First-principles data

rev-vdW-DF2 run on Ni3Tl2Se2 (R-3m) finished: ΔHf = -0.20 eV atom⁻¹
DFT (r2SCAN) run on Ca2 Ni2 O5 (P4/mmm, #123), (110) plane strained biaxially by +2.4% finished: a-axis length = 3.689 Å, lattice parameter c = 7.554 Å, crystal density = 4.486 g/cm3, average distance from each atom to its closest neighbor = 2.011 Å, shortest Ni–X distance (X in the first shell) = 1.868 Å, longest Ni bond length in the first coordination shell = 1.897 Å
MACE-MPA-0 (machine-learned potential) run on Ga1 Nb6 Pd1 (P3, #143) finished: isotropic shear modulus μ (Hill approximation) = 64.96 GPa, VRH Young's modulus = 169.7 GPa, maximum phonon frequency at Γ (simulation cell) = 192.9 cm^-1, energy per atom referenced to the Pm-3 atomic arrangement = -11.25 meV atom⁻¹, Poisson's ratio (Voigt–Reuss–Hill average) = 0.306, longitudinal sound speed in the polycrystalline material = 5.171 km/s
DFT (PBEsol) run on Ag1 Bi1 Te2 (I-42d, #122) (remark: without LO-TO splitting) finished: highest Γ-point phonon frequency = 136 cm^-1